(101)-oriented alpha-cristobalite SiO2 with 4.9 Q3 Si-OH surface sites per nm², band of the bend of OH bonded to Si (mixed with the motion of the slab's own bonds; the lower in wavenumber of 2 such; 2 modes per cell) at the reacting site after the step O-SiMe3* + ZrCl4 → O-ZrCl3* + SiMe3Cl (earlier: SiMe3(NMe2) binds at O-H and loses NMe2 as HNMe2), cell covering 1.6 square nanometres | rev-vdW-DF2 (remark: such values missed their lab check in r2SCAN+rVV10; the product may have lower forms; less sure, as it couples to atoms that were held) | intensity-weighted average harmonic wavenumber: 846 1/cm